First-principles data

Crystal; Space group; Theory; Total magnetic moment per atom [μ_B/atom]
Zr7V; P-6m2; BLYP; 0.16
Ba3MgV2O9; P-3m1; DFT-r2SCAN; 0.00
MoNiSi; F-43m; DFT (LDA); 0.36
Mg2CoSi2O7; P-421m; DFT-r2SCAN; 0.00